Simulation summary

Au2ZnGeSe4 [I-4] / PET-OMAD-S+D3(BJ) (machine-learned potential) / volume per atom: 23.3 Å^3/atom
Zn3HgS4 [Amm2] / GGA-PBEsol / volume per atom: 21.7 Å^3/atom